formula & space group & method & theoretical E$_{gap}$ with SO coupling [eV] \\
\hline
Sr$_{2}$NiRh$_{4}$Sb$_{3}$ & P$\bar{4}$m2 & r2SCAN & 0.00 \\